{"compound": "H adsorbed on the Al-terminated γ-TiAl(110) surface", "method": "rev-vdW-DF2", "d(H_ads–Al_surf), shortest [angstrom]": 1.89, "d(H_ads–Ti_surf), shortest [angstrom]": 1.91}
{"compound": "monatomic hydrogen adsorbed on the (111) facet of Al3Sc terminated by both Al and Sc after uptake of 8.6 chlorine adatoms per square nanometer", "system": "cell cross-section 1.16 nm^2", "method": "rev-vdW-DF2", "d(H_ads–Al_surf), shortest [angstrom]": 1.73, "d(H_ads–Sc_surf), shortest [angstrom]": 2.02}
{"compound": "SiH4 adsorbed on AlN(0001), with three F for every four top Al atoms", "system": "coverage 1.00 per nm², intact", "method": "r²SCAN+rVV10", "remark": "the slab has an unscreened polarization field; a bond of the surface opens", "length of the shortest adsorbate-to-surface H-Al bond [angstrom]": 1.75, "largest adsorption-induced change in Si-H bond length [angstrom]": 0.062}